Computed values

| Crystal | Space group | Case | Theory | Remark | Result |
|---|---|---|---|---|---|
| protonolysis reaction AlH(CH3)2(g) + CH3CH2OH(g) → Al(CH3CH2O)(CH3)2(g) + H2(g) | - | - | PW6B95-D3(BJ)//ωB97X-D3(BJ) | - | reaction enthalpy at 298 K -133.0 kJ/mol |
| short-circuited TiN(111)/ZrO2(001)/TiN(111) capacitor with a polar Pca2_1 film and Ti-terminated electrodes | - | 8 cation planes thick, rock-salt TiN strained to fit the film, abrupt single-domain model, polarization counted from cubic fluorite, with 1 O removed for each outermost cation at its top interface, at the top electrode | r2SCAN+rVV10 | this method missed its lab check; a band edge is near the Fermi level in r2SCAN+rVV10, so carriers may spill into the film; includes any change in the interface's bonding | effective screening length 0.106 Å |
| disilicon dinitride oxide | #36 | Cr_Si, total magnetic moment 1 μB for q = +1 and 2 μB for q = 0 | r2SCAN meta-GGA | such barriers missed their lab check, and real ones can be far lower | classical capture barrier from the configuration-coordinate curves (hole capture at charge 0) 0.00 eV; Marcus capture barrier (hole capture at charge 0) 0.01 eV |
| H2 adsorbate on a substrate-free WS2 monolayer | - | molecularly adsorbed at 0.72 per nm² | r2SCAN+rVV10 | - | deformation energy of the surface 0.00 eV; deformation energy of the adsorbate 0.00 eV; interaction energy of the deformed adsorbate and surface -0.03 eV; nonlocal dispersion term of the adsorption energy -0.03 eV; zero-point energy change on adsorption 0.02 eV; highest harmonic wavenumber of the adsorbate 4407 cm-1 |
| the reaction Ir(CH2CHCH2)3* → Ir(CH2CHCH2)2(CH2CHCH)* + H* on Ir(111) precovered with 7.4 O per nm² | - | 1.61 nm² cell | r2SCAN+rVV10//rev-vdW-DF2 | the same calculation in rev-vdW-DF2 missed its lab check on clean surfaces' barriers; the barrier may be too low, as DFT didn't follow the whole path | activation barrier from the adsorbed reactant 0.87 eV |
| NH2-terminated α-cristobalite SiO2(101) (4.9 NH2/nm²) | - | band of the torsion of CH3 bonded to N (mixed with the Hf-N stretch of N bonded to two C and Hf; one mode per cell) at the reacting site after the step N-H* + Hf(NEtMe)4 → N-Hf(NEtMe)3* + HNEtMe, cell area 1.6 nm² | r2SCAN+rVV10 | one of several forms of this termination; the product may have lower forms | share of the named motion in the band 38 % |
| O adatom overlayer on Al/Ru-terminated RuAl(110) | - | surface cell area 1.01 nm² | rev-vdW-DF2 | the surface itself rearranges; at best metastable in rev-vdW-DF2; lies above a mixture of thinner and denser layers in rev-vdW-DF2; may be far too high, as forms that rebuild the surface were set aside | work function (12.8 per nm²) 5.70 eV; mean Bader charge per adsorbate (12.8 per nm²) -1.39 e |
| a-InGaZnO (In:Ga:Zn = 1:3:6) | - | mean spectrum of 8 random O atoms, pristine structure from quench run 5, 1 eV line broadening, absolute energy scale set by the measured peak of ZnO | r2SCAN with half a core hole | such values missed their lab check; a learned potential made the glass | onset of the O K-edge absorption (where the cross-section reaches 0.25 Mb) 532.00 eV; centroid of the O K-edge absorption (over 528 to 548 eV) 538.88 eV; peak energy of the O K-edge absorption (the only peak) 535.7 eV |
| ferroelectric orthorhombic hafnium dioxide | - | Zr_Hf–Zr_Hf, charge -1, spin 1/2, about C1 symmetry, nucleus: Zr with 7 O at 2.08 to 2.27 Å, part of the defect and with the most spin | r2SCAN on HSE06 geometries | the electron may be partly the host's own | net spin on the atom (in its Voronoi cell) 0.299 electrons |
| oxidative addition Co(CH2CHCH2)(CO)2(g) + NH3(g) → CoH(CH2CHCH2)(NH2)(CO)2(g) | - | - | ωB97X-D3(BJ) | a species has a lower, rearranged form; the path may end in a higher isomer of the product | N-H distance (broken bond, in the product) 3.48 Å |
| lone Ag adatom on Cl/Si(111) with every first-layer Si atom bearing one Cl | - | - | transition-state theory on r2SCAN+rVV10 | this method missed its lab check on barriers; may depend on the cell and k-mesh | rate per path of hopping in the easiest direction (25 °C) 8.8e+09 s⁻¹; rate per path of hopping in the easiest direction (100 °C) 2.5e+10 s⁻¹; rate per path of hopping in the easiest direction (250 °C) 8.6e+10 s⁻¹ |
| the reaction HfHCpCl* → HfH(Cp)* + Cl* on Hf/N-terminated HfN(100) | - | - | harmonic transition-state theory on RPBE//rev-vdW-DF2 | - | log10 of the forward rate constant in s⁻¹ (200 °C) 3.3; log10 of the forward rate constant in s⁻¹ (300 °C) 4.9; log10 of the forward rate constant in s⁻¹ (400 °C) 6.1; log10 of the backward rate constant in s⁻¹ (300 °C, per site at unit coverages) 6.9 |
| α-Ga2O3 (R-3c) doped with Cl on 4.17% of the O sites (2.6×10²¹ cm⁻³) | - | periodic charge-neutral doping, pristine r2SCAN lattice constants, SOC not included | HSE06 on r2SCAN geometries | not checked against measurements | Fermi level above the conduction band edge (undoped host with as many electrons in rigid bands) 1.841 eV; density of states at the Fermi level (undoped host with as many electrons in rigid bands) 2.9e+21 per eV per cm³ |
| gallium(III) phosphide | - | Si_Ga–H_i, charge 0, C3v symmetry, local vibrational mode: the 2nd highest of 4, a bend or wag of H across its bond to Si, 2-fold degenerate | PBEsol at r2SCAN's lattice | - | harmonic wavenumber (64-site cell, one k-point) 901 cm-1 |
| the aqueous cleavage of the Si-Ge bond of Si(GeH3)3-GeH3 (a cluster model of SiGe) by HF2⁻ with NH4⁺ | - | 3 further explicit waters, etchant at 1 mol/L, its parts already together, an alternative to the lowest path found, associative path | r2SCAN-D4/SMD//B3LYP-D4 | this method missed its lab check; ωB97M-V's barriers for Ge and SiGe are far above those from measured etch rates | Gibbs energy barrier at 25 °C (largest rise from the reactants or any minimum reached first) 116.0 kJ/mol |
| second transition state (TS2) in the mechanism by which HCl cleaves the Sn–O bond of SnF3-OSn(OH)3 (a cluster representing SnO2) in water | - | 3 further explicit waters, etchant at 1 mol/L, its parts already together, a path on which the metal first binds the new group; at this point: Sn-O breaks | ωB97M-V/SMD//B3LYP-D4 | - | intrinsic atomic orbital charge on the central Sn 1.96 e; intrinsic atomic orbital charge on the leaving O -0.93 e |